First-principles data

formula & symmetry & method & magnetic moment [μB/atom] \\
\hline
gamma′-Fe4C & Pm-3m & PBE & 1.63 \\